First-principles data

low-density a-InGaZnO4 (ρ = 5.53 g/cm³), O atom (bonded to 2 In, 1 Ga and 1 Zn; 3.81 Å from the defect) at an O vacancy holding one H (charge -1; as H on metal; the missing O was bonded to 3 In and 1 Ga; nearest metals Zn at 1.4 Å, In at 1.8 Å, In at 2.3 Å, Ga at 3.0 Å and Ga at 3.5 Å)
functional: HSE06 on r2SCAN geometries
remark: such values missed their lab check; a learned potential made the glass; metals trap two of the electrons, and in HSE06 such forms are almost never as stable as charge +1; includes a lasting rearrangement of the glass
quadrupole coupling C_Q of ¹⁷O: -1.96 MHz